DFT results

| Crystal | Space group | Case | observed | Method | Remark | Result |
|---|---|---|---|---|---|---|
| AlGaSb2 | P2/m | - | - | GGA-PBE | doubtful: it includes the strain energy of another functional's geometry | formation energy -0.05 eV/atom |
| MoP2 | C2/m | - | - | GGA-PBEsol | - | density of states N(E) averaged over approximately E_F ± 0.2 eV 0.225 states/eV per atom |
| VInO2S2 | Cmmm | lattice fixed to that of InTaO2S2 | - | LAK | - | density of states N(E) averaged over approximately E_F ± 0.2 eV 0.363 states/eV per atom |
| normal spinel Ga2CuO4 | - | - | - | GGA-PBEsol | not the ground state | largest local spin magnetic moment μ_spin 0.563 μ_B |
| TiZr2Pb3O9 | Amm2 | at a pressure of 2 GPa | - | GGA-PBE | doubtful | CBM effective mass 1.84 m_0 |
| NaLiAl2S4 | C2221 | - | - | optB88-vdW | - | CBM effective mass 0.37 m_0 |
| ZnCoO2 | P3m1 | +0.75% equibiaxial strain in (0001) | - | rigid-ion Morse (force field) | not the ground state | energy relative to the unstrained structure 0.656 meV/atom; mean biaxial stress (tension positive) 1.177 GPa |
| rhombohedral graphite (C) | R-3m | R-3m symmetry prior to optimization | a = 2.461, c = 10.061 Å (graphite β, rhombohedral, hexagonal axes); C (phase not stated): density 2.25 g/cm³ | rev-vdW-DF2 | - | a-axis lattice constant 2.466 Å; c 9.891 Å; calculated density 2.298 g cm⁻³; average nearest-neighbor distance 1.424 Å; d_min(C–any atom) 1.424 Å |